Rb4SnO4 in P-1 | DFT-r2SCAN | rms displacement along one axis at 298 K (Rb): 0.147 Å | rms displacement along one axis at 298 K (Sn): 0.106 Å | rms displacement along one axis at 298 K (O): 0.147 Å
hafnium palladium gallium antimonide (Hf2Pd2GaSb) in I-42d | DFT-r2SCAN | rms displacement along one axis at 298 K (Hf): 0.067 Å | rms displacement along one axis at 298 K (Pd): 0.070 Å | rms displacement along one axis at 298 K (Ga): 0.077 Å | rms displacement along one axis at 298 K (Sb): 0.068 Å
yttrium bismuth oxide (YBiO3) in C2/c | DFT-r2SCAN | rms displacement along one axis at 298 K (Y): 0.078 Å | rms displacement along one axis at 298 K (Bi): 0.091 Å | rms displacement along one axis at 298 K (O): 0.110 Å
SrZnOSe in P63mc | DFT-r2SCAN | rms displacement along one axis at 298 K (Sr): 0.099 Å | rms displacement along one axis at 298 K (Zn): 0.106 Å | rms displacement along one axis at 298 K (O): 0.099 Å | rms displacement along one axis at 298 K (Se): 0.094 Å
barium magnesium fluoride (BaMgF4) in Cmc21 | DFT-r2SCAN | rms displacement along one axis at 298 K (Ba): 0.107 Å | rms displacement along one axis at 298 K (Mg): 0.085 Å | rms displacement along one axis at 298 K (F): 0.117 Å
ScSiSe3 in R-3 | r²SCAN+rVV10 | rms displacement along one axis at 298 K (Sc): 0.103 Å | rms displacement along one axis at 298 K (Si): 0.097 Å | rms displacement along one axis at 298 K (Se): 0.101 Å
molybdenum fluoride (MoF3) in R-3c | r²SCAN+U | rms displacement along one axis at 298 K (Mo): 0.102 Å | rms displacement along one axis at 298 K (F): 0.135 Å
Sr5Au2O8 in I4/mmm | DFT-r2SCAN | rms displacement along one axis at 298 K (Sr): 0.090 Å | rms displacement along one axis at 298 K (Au): 0.070 Å | rms displacement along one axis at 298 K (O): 0.091 Å
zinc tin antimonide (ZnSnSb2) in I-42d | r²SCAN+rVV10 | rms displacement along one axis at 298 K (Zn): 0.126 Å | rms displacement along one axis at 298 K (Sn): 0.112 Å | rms displacement along one axis at 298 K (Sb): 0.110 Å
Pr2BC in C2/m | r²SCAN+rVV10 | rms displacement along one axis at 298 K (Pr): 0.091 Å | rms displacement along one axis at 298 K (B): 0.097 Å | rms displacement along one axis at 298 K (C): 0.095 Å
La4Cu6MnS10 in P-1 | DFT-r2SCAN | rms displacement along one axis at 298 K (La): 0.087 Å | rms displacement along one axis at 298 K (Cu): 0.124 Å | rms displacement along one axis at 298 K (Mn): 0.137 Å | rms displacement along one axis at 298 K (S): 0.090 Å
Mg2SiSe4 in I-42m | r²SCAN+rVV10 | rms displacement along one axis at 298 K (Mg): 0.132 Å | rms displacement along one axis at 298 K (Si): 0.110 Å | rms displacement along one axis at 298 K (Se): 0.125 Å
VCr2C in Cmcm | DFT-r2SCAN | rms displacement along one axis at 298 K (V): 0.062 Å | rms displacement along one axis at 298 K (Cr): 0.052 Å | rms displacement along one axis at 298 K (C): 0.067 Å
Pb2Hg4O(NO3)6 in Fd-3m | DFT-r2SCAN | rms displacement along one axis at 298 K (Pb): 0.151 Å | rms displacement along one axis at 298 K (Hg): 0.172 Å | rms displacement along one axis at 298 K (N): 0.151 Å | rms displacement along one axis at 298 K (O): 0.178 Å
Ca2ZnAsN in P21/m | DFT-r2SCAN | rms displacement along one axis at 298 K (Ca): 0.091 Å | rms displacement along one axis at 298 K (Zn): 0.093 Å | rms displacement along one axis at 298 K (As): 0.092 Å | rms displacement along one axis at 298 K (N): 0.089 Å
scandium telluride (Sc2Te3) in Immm | r²SCAN+rVV10 | rms displacement along one axis at 298 K (Sc): 0.101 Å | rms displacement along one axis at 298 K (Te): 0.106 Å